DFT results

DFT (r2SCAN) gives the Te knock-on in antimony telluride (Sb$_{2}$Te$_{3}$) (tetradymite structure, bonded to 3 Sb, 140-atom cell at 0 K, at r2SCAN+rVV10's lattice, kicked about 3° off [10-10], 64° from pointing at a bonded neighbour, on a line that passes 1.8 Å from the Sb atom 4.9 Å ahead, one trajectory after a recoil of 8.29 eV) (remark: not checked against measurements) a stored energy E$_{stored}$ of the displacement damage after structural relaxation of 3.40 eV.

PBEsol on r2SCAN geometries predicts that the B knock-on in cubic boron nitride (BN) in No. 216 (bonded to 4 N, 184-atom cell at 0 K, kicked about 3° off [110], 38° from pointing at a bonded neighbour, on a line that passes 0.1 Å from the B atom 2.5 Å ahead, one trajectory after a recoil of 27.1 eV) (remark: not checked against measurements) has a stored energy E$_{stored}$ of the displacement damage after structural relaxation of 14.05 eV.